According to DFT (r2SCAN), a (100) slab of Ru2CaAs2 [I4/mmm] (thickness t = 4.2 Å) has a surface energy of 1.50 J/m2.

According to MS0, V2MgO4 [P3m1] (remark: doubtful: the cell isn't fully relaxed) has a formation energy of -2.77 eV/atom.

According to hybrid DFT (HSE06), a (010) slab of Sc6GeTe5 [C2/m] (thickness t = 18.3 Å) has a density of states within about 0.2 eV of the Fermi level of 0.489 states/eV per atom.

At the r²SCAN+rVV10 level, the neutral V_O defect (site 10 of 12) in CrW2TeO12 [P1] (relative to the pure elements, supercell of 32 atoms) (remark: doubtful: it includes the strain energy of another functional's geometry) shows a formation energy of 2.11 eV.

At the EAM (force field) level, the (110) surface of FePd3Cu [Cmcm] (7.6 Å film) shows a surface energy of 1.81 J/m2.

According to PET-OMat-S (machine-learned potential), Mg2Sc2Co [I4/mmm] has a volume of 20.2 Å³/atom.

At the vdW-DF-C09 level, a (100) slab of InNi3 [I4/mmm] (thickness t = 5.7 Å) (remark: doubtful: it includes the strain energy of another functional's geometry) shows a surface energy of 2.26 J/m2.

At the DFT (PBEsol) level, Ni16Rh3IrW4 [P-43m] shows a volume of 11.5 Å³/atom.